TaNb in P4/nmm, tetragonal, hafnium replacing tantalum (Hf_Ta) (next to 4 Nb and 4 Ta), doped with 25% hafnium by SCAN → density of states within about 0.4 eV of the Fermi level 1.395 states/eV per atom
Hf2Ti3CN4 in R3m, rhombohedral, sulfur replacing nitrogen (S_N) (site 1 of 4), doped with 25% sulfur by PBEsol → density of states within about 0.4 eV of the Fermi level 0.386 states/eV per atom
δ-tungsten mononitride in P-6m2, hexagonal by PBEsol → density of states within about 0.4 eV of the Fermi level 0.515 states/eV per atom
Heusler TiCo2Sn, neutral tin on the cobalt site (Sn_Co), supercell size: 32 atoms by PBEsol → density of states within about 0.4 eV of the Fermi level 0.631 states/eV per atom, spin polarisation near the Fermi level -13.65 %, net spin moment of the cell 14.26 μB, largest spin moment on one atom 1.004 μB
Hf2ZrAl in Pmm2, orthorhombic, titanium replacing aluminum (Ti_Al), doped with 25% titanium by LDA → density of states within about 0.4 eV of the Fermi level 0.992 states/eV per atom
ZrCu2Cd in Fm-3m, cubic, zinc replacing copper (Zn_Cu), 1-in-16 replacement by PBE → density of states within about 0.4 eV of the Fermi level 0.371 states/eV per atom
layered LiTiO2 in R-3m, Zn substituting for Li, 1 in 7 by PBEsol → density of states within about 0.4 eV of the Fermi level 0.356 states/eV per atom
HfTa2Nb2C5 in Cm by PBE → density of states within about 0.4 eV of the Fermi level 0.303 states/eV per atom